Simulation summary

the intermediate in the aqueous cleavage of the Si-N bond of Si(OH)3-N(SiH3)2 (a cluster model of silicon nitride) by H3PO4 with H3O⁺, 3 further explicit waters, etchant at 1 mol/L, its parts already together, associative path; at this point: adduct
functional: B3LYP-D4/C-PCM
Si-N distance (bond to the leaving group): 2.026 Å

fourth transition state in the aqueous cleavage of the Si-N bond of Si(NH2)2F-NHSiH3 (a cluster model of silicon nitride) by F⁻, 6 further explicit waters, etchant at 1 mol/L, associative path; at this point: 2 H transfers
functional: B3LYP-D4/C-PCM
Si-N distance (bond to the leaving group): 1.735 Å
magnitude of the imaginary frequency: 962 cm-1